Computed values

TiTa2Nb3 (space group P4/mmm), -1.5% uniaxial strain along [110] / HSE06 (remark: without LO-TO splitting) / maximum zone-center phonon frequency (no LO-TO splitting) 203 cm-1
TlK2RbBr4 (space group P2/m), under biaxial strain of +3.6% in the (001) plane, other dimensions fixed / RS-DDH+SOC / calculated electronic band gap 5.81 eV
Cs2KF3 (space group I4/mmm) / HSE06 / density ρ 3.028 g cm⁻³ / mean distance to the closest neighbouring atom 2.896 Å / unit-cell edge length c 18.32 Å / average Cs-site bond length (5 nearest neighbors) 2.816 Å
YScCSe (space group P-6m2) / HSE06 (remark: without LO-TO splitting) / maximum zone-center phonon frequency (no LO-TO splitting) 576 cm-1